DFT results

Calculations on the (100) surface of GaAl2As3 in Pmn21 (6.0 Å film) with PET-OMAD-S (machine-learned potential) yield a surface formation energy of 0.77 J/m^2. Calculations on the orthorhombic Hf2Zr2NbN5(010) surface in Imm2, No. 44 (6.8 Å thick) with DFT (r2SCAN) yield a surface formation energy of 1.57 J/m^2. With hybrid DFT (HSE06), we obtain for the AlB2-type chromium diboride(10-11) surface in P6/mmm, No. 191 (5.8 Å thick) (remark: doubtful: it includes the strain energy of another functional's geometry) a surface formation energy of 2.66 J/m^2. Calculations on the triclinic RbICl(100) surface in P-1, No. 2 (18.3 Å thick) with r2SCAN+D3(BJ)-ATM yield a surface formation energy of 0.23 J/m^2. Calculations on the (001) surface of rock-salt GaP in Fm-3m (7.6 Å film) with DFT (r2SCAN) yield a surface formation energy of 0.52 J/m^2. As measured, GaP (zinc-blende, F-43m) has a surface energy of 1.9 J/m² ((110) face). With r2SCAN+rVV10, we obtain for the tetragonal RuPtNi2Al2(110) surface in P4mm, No. 99 (5.9 Å thick) a surface formation energy of 2.30 J/m^2. Calculations on the (11-20) surface of Ba2SnTe3 in P-3m1 (11.9 Å film) with hybrid DFT (HSE06) yield a surface formation energy of 0.42 J/m^2. With r2SCAN+SOC, we obtain for the monoclinic Mg3Ag2Ga9(010) surface in C2/m, No. 12 (9.6 Å thick) (remark: doubtful: it includes the strain energy of another functional's geometry) a surface formation energy of 0.94 J/m^2.